DFT results

TaNbIn (I4mm), (100) surface, 6.9 Å film; HSE06; calculated band gap 0.00 eV
Ca1 O6 Sr2 Tc1 (I4/m); HSE06; calculated band gap 0.00 eV